| compound | system | functional | remark | specific resistance added to the clean boundary's [fΩ m²] | specific resistance [fΩ m²] | mean electron reflection probability [%] | Landauer conductance per area [×10¹⁵ S/m²] |
|---|---|---|---|---|---|---|---|
| Mo at the Σ9 (221)[1-10] symmetric tilt grain boundary in fcc Ir | substituting for Ir, 4.51 solute atoms per nm² | LAK + Landauer transport | the same calculation in r2SCAN missed its lab check on pure metals' clean boundaries; may not be converged | 0.249 | 0.923 | 64.0 | 0.6934 |